Formula, Symmetry, System, Method, Remark, Result, measured
yttrium gallium nitride (Y3GaN4), "P3m1, #156", at 16 GPa, PBE, doubtful, frequency of the lowest Γ-point optical mode (negative values denote imaginary frequencies) 53.38 1/cm; mean high-frequency relative permittivity 7.483; directionally averaged long-wavelength refractive index 2.736, -
C, -, "sheet, +2% uniaxial strain in its plane, at right angles to a shortest lattice vector, other dimensions held", LCBOP (force field), -, frequency of the lowest Γ-point optical mode (negative values denote imaginary frequencies) 826.5 1/cm, -
GeSi5, "P2/m, #10", at 3 GPa, GFN1-xTB (tight binding), -, frequency of the lowest Γ-point optical mode (negative values denote imaginary frequencies) 62.64 1/cm, -
TiSiO4, "Fmmm, #69", -, SevenNet-0 (machine-learned potential), -, frequency of the lowest Γ-point optical mode (negative values denote imaginary frequencies) -82.37 1/cm, -
NaCl-type SnSb, -, +1.6% (001) biaxial strain, SevenNet-l3i5 (machine-learned potential), -, frequency of the lowest Γ-point optical mode (negative values denote imaginary frequencies) -63.60 1/cm, -
Zn6STe5, "Cm, #8", -, PET-MAD-S 1.6+D3(BJ) (machine-learned potential), -, frequency of the lowest Γ-point optical mode (negative values denote imaginary frequencies) 45.61 1/cm, -
titanium oxide (TiO2), "P4_2/nmc, #137", -, PBEsol, -, frequency of the lowest Γ-point optical mode (negative values denote imaginary frequencies) -101.9 1/cm; mean high-frequency relative permittivity 8.085; directionally averaged long-wavelength refractive index 2.843; refractive index difference ne − no -0.447, "TiO2 (orthorhombic): refractive index = 2.586 (293 K); TiO2 (rutile, P42/mnm): electronic permittivity = 7.37 (weighted mean over directions), size of the birefringence = 0.287 (mean value)"
YPtBi, F-43m, +0.8% uniaxial strain along [001], LDA, -, frequency of the lowest Γ-point optical mode (negative values denote imaginary frequencies) 123.7 1/cm, -
A7 Sb, -, +2.4% (0001) biaxial strain, PBE, -, frequency of the lowest Γ-point optical mode (negative values denote imaginary frequencies) 85.27 1/cm, -
Cu2AsCl, "P3m1, #156", -, PBE, -, frequency of the lowest Γ-point optical mode (negative values denote imaginary frequencies) 55.04 1/cm, -
2H-CuYO2, "P6_3/mmc, #194", -, PBEsol, -, frequency of the lowest Γ-point optical mode (negative values denote imaginary frequencies) 37.52 1/cm; mean high-frequency relative permittivity 5.068; directionally averaged long-wavelength refractive index 2.251; refractive index difference ne − no -0.135, -
hafnium molybdenum nitride (HfMo5N6), "C2/m, #12", -, PET-OMAD-S (machine-learned potential), -, frequency of the lowest Γ-point optical mode (negative values denote imaginary frequencies) 119.1 1/cm, -
LiBiZr2O6, R3, -, SevenNet-0 (machine-learned potential), -, frequency of the lowest Γ-point optical mode (negative values denote imaginary frequencies) 113.4 1/cm, -
ZrGeSiO6, P2, -, SevenNet-l3i5 (machine-learned potential), -, frequency of the lowest Γ-point optical mode (negative values denote imaginary frequencies) -82.95 1/cm, -
SiGe5, "I-4m2, #119", at 3 GPa, PBEsol, -, frequency of the lowest Γ-point optical mode (negative values denote imaginary frequencies) 66.97 1/cm, -
trigonal Te, P3221, -1.6% biaxial strain in the (0001) plane, r²SCAN+D3(BJ), -, frequency of the lowest Γ-point optical mode (negative values denote imaginary frequencies) 87.40 1/cm, -
scandium gallium nitride (Sc2GaN3), "Immm, #71", under uniaxial strain of +1.2% in the [100] direction, PET-OMat-S (machine-learned potential), -, frequency of the lowest Γ-point optical mode (negative values denote imaginary frequencies) 85.67 1/cm, -
lead hafnium titanium oxide (Pb2HfTiO6), "Pmm2, #25", -, SevenNet-0 (machine-learned potential), -, frequency of the lowest Γ-point optical mode (negative values denote imaginary frequencies) -40.80 1/cm, -
gallium aluminum phosphide (Ga5AlP6), "C222, #21", -, PBEsol, -, frequency of the lowest Γ-point optical mode (negative values denote imaginary frequencies) 95.51 1/cm; mean high-frequency relative permittivity 10.23; directionally averaged long-wavelength refractive index 3.198, -
BiSbSeTe2, "R3m, #160", -0.75% (0001) biaxial strain, PET-OMAD-S+D3(BJ) (machine-learned potential), -, frequency of the lowest Γ-point optical mode (negative values denote imaginary frequencies) 48.89 1/cm, -
SnO2, P42/nmc, -, PET-OMat-S (machine-learned potential), -, frequency of the lowest Γ-point optical mode (negative values denote imaginary frequencies) 49.87 1/cm, -
OII-HfO2, -, -1% (010) biaxial strain, PBE, -, frequency of the lowest Γ-point optical mode (negative values denote imaginary frequencies) 77.63 1/cm; mean high-frequency relative permittivity 5.644; directionally averaged long-wavelength refractive index 2.376, "unstrained HfO2 (phase not stated): electronic permittivity = 4 (refractive index squared), refractive index = 1.95 (infrared)"
Pd2Ag3Cu2Ga intermetallic, "Pmmm, #47", -, PET-OMat-S (machine-learned potential), -, frequency of the lowest Γ-point optical mode (negative values denote imaginary frequencies) 71.49 1/cm, -
barium strontium titanium oxide (BaSrTi2O6), "P4/mmm, #123", "+1.5% strain along [001], no Poisson relaxation", PET-OMAD-S (machine-learned potential), -, frequency of the lowest Γ-point optical mode (negative values denote imaginary frequencies) -206.9 1/cm, -